[r2SCAN+rVV10] In3Ba12O4 (space group Im-3, #204): mean atoms-in-molecules (AIM) charge on Ba = 1.04 e, mean atoms-in-molecules (AIM) charge on In = -2.17 e, mean atoms-in-molecules (AIM) charge on O = -1.50 e
[DFT (r2SCAN)] Zr3O3N2 (space group Cmc21, #36): mean atoms-in-molecules (AIM) charge on Zr = 2.53 e, mean atoms-in-molecules (AIM) charge on O = -1.38 e, mean atoms-in-molecules (AIM) charge on N = -1.72 e
[DFT (r2SCAN)] In3O7P (space group R3m, #160): mean atoms-in-molecules (AIM) charge on In = 2.01 e, mean atoms-in-molecules (AIM) charge on P = 3.88 e, mean atoms-in-molecules (AIM) charge on O = -1.42 e
[r2SCAN+U] Mn2TlO4 (space group C2/c, #15): mean atoms-in-molecules (AIM) charge on Tl = 1.42 e, mean atoms-in-molecules (AIM) charge on Mn = 1.71 e, mean atoms-in-molecules (AIM) charge on O = -1.21 e